Within DFT (r2SCAN), Sb_Si–Clᵢ in Si (charge state 0) (remark: such values missed their lab check; one k-point can split like atoms by about 0.3 eV; the frozen core may make Si's shifts 10 to 20% too large) is found to have an initial-state Si 2p binding-energy shift from the perfect crystal (mean over 2 atoms 4.0 Å from the defect's centre) of 0.01 eV, an initial-state Si 2p binding-energy shift from the perfect crystal (mean over 2 atoms 4.1 Å from the defect's centre) of 0.00 eV, an initial-state Si 2p binding-energy shift from the perfect crystal (mean over 2 atoms 4.4 Å from the defect's centre, the lower in value of 2 sorts there) of 0.07 eV, an initial-state Si 2p binding-energy shift from the perfect crystal (mean over 2 atoms 4.4 Å from the defect's centre, the higher in value of 2 sorts there) of 0.13 eV, an initial-state Si 2p binding-energy shift from the perfect crystal (one atom 4.5 Å from the defect's centre) of 0.13 eV and an initial-state Si 2p binding-energy shift from the perfect crystal (one atom 4.6 Å from the defect's centre, the lower in value of 2 sorts there) of 0.05 eV.